K<sub>2</sub>MoO<sub>2</sub>S<sub>2</sub> [C2/c, #15] was studied in DFT-HSE06, where its cell length a equals 11.57 Å, its lattice parameter b equals 7.077 Å, its cell length c equals 10.09 Å, its calculated density equals 2.620 g/cm^3, its mean nearest-neighbor separation equals 2.171 Å and its cell angle beta (conventional cell) equals 123.9 °. Within DFT-r2SCAN, the point defect Al<sub>Ga</sub> (site 3 of 7) in ordered In<sub>0.125</sub>Ga<sub>0.875</sub>P [R3m, #160] (1 in 21) is found to have a cell length a of 3.893 Å, a cell length c of 76.51 Å, a mean dopant–neighbour distance over the 4 closest atoms of 2.376 Å and a change in average atomic volume of 0.070 %. Hf<sub>3</sub>C<sub>2</sub>Si [P6<sub>3</sub>/mmc, #194] was studied in DFT-r2SCAN, where its cell length a equals 3.293 Å and its cell length c equals 18.54 Å. N substituting for P (next to 1 Ga and 3 In) in In4GaP2As3 [P1] (1 in 6) was studied in DFT-r2SCAN, where its cell length a equals 4.140 Å, its lattice parameter b equals 5.849 Å, its cell length c equals 11.01 Å, its mean dopant–neighbour distance over the 4 closest atoms equals 2.186 Å and its change in average atomic volume equals -3.346 %. Within DFT-r2SCAN, Zn substituting for Fe in ε-FeSi [P213] (1 in 16) is found to have a cell length a of 4.447 Å, a mean dopant–neighbour distance over the 13 closest atoms of 2.577 Å and a change in average atomic volume of 3.028 %. MgGaAlSe<sub>3</sub>Te [P1, #1] was studied in DFT-HSE06, where its cell length a equals 5.836 Å, its lattice parameter b equals 5.951 Å, its cell length c equals 6.791 Å, its calculated density equals 4.226 g/cm^3, its mean nearest-neighbor separation equals 2.460 Å and its average bond length from Se to its 3 closest atoms equals 2.475 Å. Within DFT-r2SCAN, the point defect Li<sub>Ag</sub> in AgAu<sub>2</sub>InSb<sub>2</sub> [P-4m2, #115] (1 in 4) is found to have a cell length a of 4.635 Å, a cell length c of 6.605 Å, a mean dopant–neighbour distance over the 4 closest atoms of 2.777 Å and a change in average atomic volume of -0.756 %. Within DFT-r2SCAN, the point defect Ag<sub>Zn</sub> in ilmenite-type ZnTiO<sub>3</sub> [R-3, #148] (1 in 8) is found to have a cell length a of 5.093 Å, a cell length c of 13.99 Å, a mean dopant–neighbour distance over the 6 closest atoms of 2.236 Å and a change in average atomic volume of 1.710 %. Within DFT-PBEsol, YAuSi [Pnma, #62] is found to have a cell length a of 7.035 Å, a lattice parameter b of 4.225 Å and a cell length c of 7.720 Å. Within HSE06+D3, the point defect Cd<sub>Zn</sub> in BeZnI<sub>4</sub> [I222, #23] (1 in 8) is found to have a cell length a of 6.313 Å, a lattice parameter b of 6.483 Å, a cell length c of 11.61 Å, a mean dopant–neighbour distance over the 4 closest atoms of 2.792 Å and a change in average atomic volume of 0.922 %. Ti<sub>2</sub>Ge [P31m, #157] was studied in DFT-r2SCAN, where its cell length a equals 6.930 Å and its cell length c equals 3.515 Å. K<sub>2</sub>NbCl<sub>6</sub> [P4/mnc, #128] was studied in DFT-r2SCAN, where its cell length a equals 6.920 Å and its cell length c equals 10.21 Å. Within r2SCAN+D3(BJ), the point defect Bi<sub>Nb</sub> (site 1 of 2) in Hf<sub>2</sub>ZrNb<sub>2</sub>S<sub>10</sub> [P3m1, #156] (1 in 6) is found to have a cell length a of 3.596 Å, a cell length c of 29.18 Å, a mean dopant–neighbour distance over the 6 closest atoms of 2.726 Å and a change in average atomic volume of 2.727 %. Nb<sub>2</sub>Cr [I4/mmm, #139] was studied in DFT-r2SCAN, where its cell length a equals 3.124 Å and its cell length c equals 9.734 Å. Within DFT-r2SCAN, the point defect P<sub>O</sub> in La<sub>2</sub>O [P4/mmm, #123] (1 in 8) is found to have a cell length a of 3.768 Å, a cell length c of 5.182 Å, a mean dopant–neighbour distance over the 6 closest atoms of 2.849 Å and a change in average atomic volume of 6.233 %. Within r2SCAN+D3(BJ), I substituting for Te in HfTaSe3Te [P3m1] (1 in 4) is found to have a cell length a of 3.694 Å, a cell length c of 12.86 Å, a mean dopant–neighbour distance over the 3 closest atoms of 2.982 Å and a change in average atomic volume of 2.007 %. Within DFT-r2SCAN, the point defect Hg<sub>Al</sub> (site 1 of 2) in ordered Ga<sub>0.25</sub>Al<sub>0.75</sub>P [Pmm2, #25] (1 in 12) is found to have a cell length a of 3.886 Å, a lattice parameter b of 7.766 Å, a cell length c of 5.479 Å, a mean dopant–neighbour distance over the 4 closest atoms of 2.520 Å and a change in average atomic volume of 1.204 %. Within DFT-r2SCAN, Ba<sub>2</sub>ZnGa<sub>3</sub>Al<sub>4</sub> [C222, #21] is found to have a cell length a of 6.375 Å, a lattice parameter b of 6.386 Å and a cell length c of 11.06 Å. The point defect Ag<sub>Zn</sub> (next to 2 Se and 2 Te) in ordered Hg<sub>0.5</sub>Zn<sub>0.5</sub>Se<sub>0.5</sub>Te<sub>0.5</sub> [P1, #1] (1 in 8) was studied in DFT-r2SCAN, where its cell length a equals 4.331 Å, its lattice parameter b equals 7.516 Å, its cell length c equals 7.540 Å, its mean dopant–neighbour distance over the 4 closest atoms equals 2.671 Å and its change in average atomic volume equals 0.598 %. Within DFT-r2SCAN, CrPt<sub>12</sub>Pd<sub>3</sub> [P4/mmm, #123] is found to have a cell length a of 3.916 Å and a cell length c of 15.72 Å. Within DFT-r2SCAN, the point defect Mn<sub>Co</sub> (site 2 of 3) in CoFe [P-3m1, #164] (1 in 18) is found to have a cell length a of 4.015 Å, a cell length c of 9.841 Å, a mean dopant–neighbour distance over the 14 closest atoms of 2.639 Å and a change in average atomic volume of 0.524 %. Within DFT-HSE06, In substituting for Bi in Bi2O2Se [I4/mmm] (10% In) is found to have a cell length a of 3.857 Å, a cell length c of 12.23 Å, a mean dopant–neighbour distance over the 4 closest atoms of 2.265 Å and a change in average atomic volume of -1.075 %. Au substituting for Ag (next to 3 Ga and 6 Sc) in ScAgGa [P31m] (1 in 9) was studied in DFT-r2SCAN, where its cell length a equals 7.428 Å, its cell length c equals 3.446 Å, its mean dopant–neighbour distance over the 9 closest atoms equals 2.800 Å and its change in average atomic volume equals -0.132 %. Within DFT-r2SCAN, the point defect Ba<sub>Rb</sub> in ordered Cs<sub>1.5</sub>Rb<sub>0.5</sub>KBi [P3m1, #156] (1 in 4) is found to have a cell length a of 6.359 Å, a cell length c of 12.03 Å, a mean dopant–neighbour distance over the 11 closest atoms of 4.099 Å and a change in average atomic volume of 0.123 %.